Computed values

PBEsol predicts that cubic N8Zr7 (No. 225) has a density of 6.72 g/cm³, an energy above competing phases of 17 meV/atom and a states at Fermi level of 0.21 per eV per atom. r2SCAN gives tetragonal Fe2MnS4 (No. 82) a bulk modulus of 36 GPa. r2SCAN predicts that a neutral oxygen monovacancy (V_O) in monoclinic Ca2O8TeW (No. 3) has a change of the net moment by a vacancy of 0.00 μB. r2SCAN+rVV10 gives hexagonal Nb2PS2 (No. 194) a density of 5.27 g/cm³, an energy above competing phases of 48 meV/atom, a cohesive energy of 5.80 eV/atom and a states at Fermi level of 0.58 per eV per atom. r2SCAN predicts that trigonal F18Ga3K4Li3Tl2(10-11) surface (No. 164) has a surface energy of 0.40 J/m2. r2SCAN predicts that tetragonal Al2Au4Co2Si (No. 139) has a density of 12.82 g/cm³, an energy above competing phases of 56 meV/atom, a cohesive energy of 4.18 eV/atom and a states at Fermi level of 0.25 per eV per atom. r2SCAN+U+rVV10 gives orthorhombic MnO11P4(001) surface (No. 67) an ionization energy of 5.81 eV. r2SCAN gives hexagonal Mg2N2Zn (No. 194) a density of 3.44 g/cm³, an energy above competing phases of 18 meV/atom and a cohesive energy of 3.55 eV/atom. HSE06 predicts that Ta4Co5Sb5 (I-4) has a computed band gap of 1.52 eV. HSE06 predicts that PtHf7V8W4O48 (P1) has a computed band gap of 3.66 eV. r2SCAN gives orthorhombic As4CdMg(315) surface (No. 22) (remark: may be polar) a surface energy of 0.60 J/m2. HSE06 predicts that antiperovskite GaNNi3 has an energy of formation of -0.23 eV/atom.